- double perovskite K2NaAlH6: r2SCANh computed min. direct gap 4.10 eV, crystal density 1.72 g/cm3, E_compound − E_competing phases -31 meV per atom
- Zn3CrS4 (P-43m): r2SCAN (remark: the magnetic order is undecided) maximum magnetic moment on an individual atom 3.26 Bohr magnetons, saturation magnetization 0.29 T, absolute DOS spin polarization at E_F 100 %, E(lowest non-FM order) − E(FM) 1 meV per magnetic atom
- BiVO4 (Cc): PBE crystal density 5.41 g/cm3, E_compound − E_competing phases 64 meV per atom, cohesive energy per atom 5.32 eV/atom [measured: BiVO4 (pucherite, Pbcn): density 6.57 g/cm³]
- VSBr3 (Cmm2): r2SCAN+U+rVV10 (remark: the magnetic order is undecided) net magnetization 0.3 Bohr magnetons per atom
- Cs2Ag2GeS4 (Fddd): r2SCAN+rVV10 net magnetization 0.0 Bohr magnetons per atom
- CuNi2S4 (Fd-3m): PBE crystal density 4.65 g/cm3, E_compound − E_competing phases -6 meV per atom, cohesive energy per atom 3.93 eV/atom, electronic DOS g(E_F) 0.64 per eV per atom [measured: density 4.76 g/cm³ (fletcherite)]
- NaLiAg2S2 (P-4m2): HSE06 ΔE_f -0.7 eV/atom
- double perovskite Pb2FeMoO6: r2SCAN+rVV10 maximum magnetic moment on an individual atom 3.76 Bohr magnetons, saturation magnetization 0.38 T, absolute DOS spin polarization at E_F 100 %, E(lowest non-FM order) − E(FM) 113 meV per magnetic atom
- MnPtO4 (P1): r2SCAN+rVV10 volume per atom 10 Å³/atom
- NaLiFeO3 (Fdd2): r2SCAN+U computed energy gap 1.3 eV
- NaAgF6 (R-3): HSE06 computed min. direct gap 3.69 eV
- Ba2Ag5BiTe6 (C2/m): HSE06 computed min. direct gap 1.58 eV
- MnS2 (R-3m): r2SCAN+rVV10 E_compound − E_competing phases 21 meV per atom
- LuBiTeO6 (P-31c): PBE crystal density 7.71 g/cm3, E_compound − E_competing phases 41 meV per atom, cohesive energy per atom 4.85 eV/atom
- cryolite-type Na3ScCl6: PBE crystal density 2.20 g/cm3, E_compound − E_competing phases 14 meV per atom, cohesive energy per atom 3.57 eV/atom
- Cs2LiLaBi2 (P3m1): r2SCAN crystal density 4.48 g/cm3, E_compound − E_competing phases 91 meV per atom, cohesive energy per atom 2.63 eV/atom, electronic DOS g(E_F) 0.19 per eV per atom